Simulation summary

PBEsol run on CdNaRbO₂, slab model of the (001) surface, with a thickness of about 7 Å, orientation given in the ordered crystal's own axes finished: calculated energy band gap = 1.38 eV
HSE06 run on ZnRh, slab model of the (110) surface, ca. 10 Å thick, outermost rhodium exchanged for silver finished: calculated energy band gap = 0.00 eV